monoclinic ZrO2, Sr-on-Zr substitution (SrZr), charge -1, spin 1/2, about C1 symmetry, nucleus: Zr with 7 O at 2.03 to 2.44 Å, 2.04 Å from the atom with the most spin | hybrid DFT (HSE06) (remark: this charge is never the stable one) | ⁹¹Zr nuclear quadrupole coupling constant (NQCC): 28.6 MHz | quadrupolar asymmetry parameter η_Q: 0.47 | site spin magnetisation (Voronoi-cell integration): -0.018 electrons | s-orbital spin population in the atom's PAW sphere: -0.003 electrons | p contribution to the site's PAW-sphere spin magnetisation: -0.001 electrons | d-orbital spin population in the atom's PAW sphere: -0.013 electrons
HfZrO4 in Pc, #7, C-on-O substitution adjacent to a N-on-O substitution (CO–NO), polar orthorhombic phase, Hf and Zr in alternate (001) planes, charge 0, spin 1/2, on the O site with 2 Hf and 2 Zr at a mean 2.19 Å and the O site with 2 Hf and 2 Zr at a mean 2.19 Å, about C1 symmetry, nucleus: Zr with 6 O at 2.01 to 2.77 Å, 1 N at 2.17 Å and 1 C at 2.20 Å, 2.2 Å from the atom with the most spin | DD-PBE0 on HSE06 geometries | ⁹¹Zr nuclear quadrupole coupling constant (NQCC): 64.4 MHz | site spin magnetisation (Voronoi-cell integration): 0.007 electrons
alpha-Al2O3 in R-3c, Si on Al's site next to Zr on Al's site, charge -1, spin 1/2, about C1 symmetry, nucleus: Zr with 6 O at 2.10 to 2.23 Å, part of the defect and with the most spin | r2SCAN on HSE06 geometries (remark: not checked against measurements; this charge is never the stable one) | ⁹¹Zr nuclear quadrupole coupling constant (NQCC): 29.0 MHz